First-principles data

Task: estimate the rigid-ion Morse (force field) result for BaSr2Ti3O9 in Cmmm.
Answer: K0 167 GPa

Task: estimate the r2SCAN result for Ta2CN in No. 44 (Imm2 order with 75% unlike pairs).
Answer: density of states within about 0.4 eV of the Fermi energy 0.482 states/eV per atom and total energy minus that of the Imm2 configuration in which 62% of pairs are unlike -6.575 meV/atom

Task: estimate the PET-OMAD-S+D3(BJ) (machine-learned potential) result for Sc5In2GaN8 in No. 8.
Answer: isotropic shear modulus μ (Hill approximation) 128.7 GPa, E_VRH 319.6 GPa, isotropic Poisson ratio (VRH) 0.242, aggregate compressional wave velocity VP 7.946 km/s, polycrystalline shear wave velocity 4.637 km/s and elastic-constant Debye temperature TD 687.8 K

Q: What does PBEsol give for KMoS2 in No. 2 (+2% uniaxial strain along [100])?
A: The energy difference ΔE with respect to the unstrained lattice is 2.909 meV/atom and the uniaxial normal stress (compression negative) is 2.599 GPa.

Q: What does PBE give for Sc2S3 in C2/m?
A: The mean atomic volume is 21.4 Å³/atom.

Q: What does PBE0@PBE give for Ga5AlAs6 in No. 8?
A: The theoretical energy band gap is 1.88 eV.

Q: What does PBE give for TaNbC2 in No. 187 (-1.2% biaxial strain in the (11-20) plane)?
A: The mean atomic volume is 11.4 Å³/atom.

Task: estimate the PBEsol result for InGaAl2O6 in No. 146 (+3% uniaxial strain along [11-20]) (remark: doubtful).
Answer: hole conductivity effective mass (directional harmonic mean) 1.652 m_0